{"compound": "Ta2Nb3C2N3", "space_group": "P-6m2", "method": "DFT (r2SCAN)", "phonon-limited basal-plane resistivity at 300 K [micro-ohm cm]": 25.95, "c-axis resistivity due to electron-phonon scattering at 300 K [micro-ohm cm]": 236.4, "electron-phonon coupling constant λ": 0.488, "average distance an electron travels between collisions at 300 K [nm]": 4.404}
{"compound": "Cu4SSeTe2", "space_group": "P3m1", "method": "optB88-vdW", "density of states within about 0.2 eV of the Fermi energy [states/eV per atom]": 0.744}
{"compound": "As4O7", "space_group": "P-1", "method": "DFT (r2SCAN)", "remark": "doubtful: two programs disagree under PBEsol", "harmonic average of the effective mass of holes over crystal directions [m₀]": 2.761}
{"compound": "TiWInC", "space_group": "P-6m2", "method": "BLYP", "density of states within about 0.2 eV of the Fermi energy [states/eV per atom]": 0.544}
{"compound": "InRhTe2", "space_group": "R-3m", "method": "DFT (PBEsol)", "formation energy [eV atom⁻¹]": -0.16}
{"compound": "BaPdTe", "space_group": "I41md", "method": "DFT (r2SCAN)", "min. optical phonon freq. at Γ (imag. as negative) [1/cm]": 47.65, "isotropic average of the lattice thermal conductivity tensor at 300 K [W/(m K)]": 1.999, "κ_lat ⊥ c at 300 K [W/(m K)]": 2.056, "c-axis κ_lat at 300 K [W/(m K)]": 1.887, "mean κ_lat of the monoisotopic crystal at T = 300 K [W/(m K)]": 2.016}
{"compound": "Cd4HgSSe4", "space_group": "R3m", "method": "MN15", "calculated band gap E_g [eV]": 2.03}
{"compound": "V2Pd", "space_group": "P4/nmm", "method": "DFT (LDA)", "mean atomic volume [Å³/atom]": 13.1}
{"compound": "MgZnSn2As4", "space_group": "Pc", "method": "DFT (r2SCAN)", "min. optical phonon freq. at Γ (imag. as negative) [1/cm]": 47.53}
{"compound": "Sc2NiAl8", "space_group": "P4/mmm", "method": "hybrid DFT (HSE06)", "bulk modulus K [GPa]": 99}
{"compound": "Mg6SiO8", "space_group": "Fm-3m", "method": "hybrid DFT (HSE06)", "calculated E_g^dir [eV]": 6.854}
{"compound": "Mo2Co3Ni", "space_group": "P-6m2", "method": "DFT (PBEsol)", "remark": "doubtful", "density of states within about 0.2 eV of the Fermi energy [states/eV per atom]": 1.117, "spin polarisation near the Fermi level [%]": -20.85, "largest single-site spin moment (m_max) [Bohr magnetons]": 0.953}